Calculated properties

When a surface Cu atom (bonded to 8 Cu, and to As of the adsorbate; 0.1 Å above the adsorbate-free surface's top heavy atom) beside intact adsorbed AsH3 on bare Cu(100) (coverage 0.99 per nm²) is calculated with r2SCAN ΔSCF on r2SCAN+rVV10 geometries (remark: its lab check passed, but had no case like this), the Cu 2p3/2 core-level binding energy relative to E$_F$ (calibrated against one experimental peak) is 932.85 eV, the binding energy offset of the copper 2p3/2 photoemission peak from the substrate's own peak is 0.05 eV, the Cu 2p3/2 CLS in the initial-state approximation, relative to the substrate peak is -0.02 eV and the Cu 2p3/2 XPS shift due to final-state effects, measured from the substrate's own peak is 0.07 eV.

We ran HSE06 ΔSCF on r2SCAN+rVV10 geometries on a surface Cu atom (bonded to O, and to Cl of the adsorbate; 0.7 Å below the adsorbate-free surface's top heavy atom) beside reacted SiHCl3 (split into Cl2HSi (on Cu and O) and Cl (on Cu)) on clean Cu$_2$O(111) surface (coverage 0.81 per nm²) (remark: its lab check passed, but had no case like this; another termination may be more stable; the surface is metastable, as it has a lower form; includes a rearrangement of the slab; its calibration, in a metal, may not carry over; other products may be lower; less sure for a transition metal in a compound) and found that its Cu 2p3/2 binding energy (referenced to the vacuum level of the adsorbate-free surface, calibrated to one measured line) is 937.80 eV.